When Al (Fm-3m) is measured, the Young's modulus is 69 GPa (293 K), the Poisson's ratio is 0.334 and the bulk modulus is 70 GPa. When Al (fcc, Fm-3m) is measured, the shear modulus is 26.1 GPa (polycrystal). When Al (phase not stated) is measured, the density is 2.7 g/cm³ (4.2 K, 99.7% purity). According to DFT (r2SCAN), hcp Al [P63/mmc] has a modulus of elasticity in shear of 28.9 GPa, a Young modulus of 78.2 GPa, a ν of 0.35, a ρ of 2.80 g/cm³, a bulk modulus (K) of 88.8 GPa and an AU of 0.76.
At the DFT (r2SCAN) level, HfIrAl [Cmcm] shows a modulus of elasticity in shear of 82.0 GPa, a Young modulus of 215 GPa, a ν of 0.31, a ρ of 13 g/cm³, a bulk modulus (K) of 187 GPa and an AU of 0.65.
At the DFT (r2SCAN) level, Nb6W5Mo [Immm] shows a modulus of elasticity in shear of 77.7 GPa, a Young modulus of 210 GPa, a ν of 0.35, a ρ of 13 g/cm³, a bulk modulus (K) of 241 GPa and an AU of 0.45.
According to DFT (r2SCAN), MgCo6Ge6 [P6/mmm] has a modulus of elasticity in shear of 102 GPa, a Young modulus of 256 GPa, a ν of 0.26, a ρ of 8.13 g/cm³, a bulk modulus (K) of 174 GPa and an AU of 0.32.
At the DFT (r2SCAN) level, La2PtAl [Amm2] shows a modulus of elasticity in shear of 10.6 GPa, a Young modulus of 30.2 GPa, a ν of 0.42, a ρ of 7.64 g/cm³, a bulk modulus (K) of 62.1 GPa and an AU of 5.6.
At the r2SCAN+rVV10 level, lutetium tritelluride [Cmcm] shows a modulus of elasticity in shear of 24.6 GPa, a Young modulus of 63.0 GPa, a ν of 0.28, a ρ of 7.96 g/cm³, a bulk modulus (K) of 42.7 GPa and an AU of 2.3.
According to DFT (r2SCAN), CaNiAl6 [P4/mmm] has a modulus of elasticity in shear of 48.6 GPa, a Young modulus of 122 GPa, a ν of 0.25, a ρ of 2.96 g/cm³, a bulk modulus (K) of 81.8 GPa and an AU of 0.23.
At the DFT (r2SCAN) level, Co2PtSi2 [P4/mbm] shows a modulus of elasticity in shear of 90.3 GPa, a Young modulus of 240 GPa, a ν of 0.33, a ρ of 10.5 g/cm³, a bulk modulus (K) of 236 GPa and an AU of 0.18.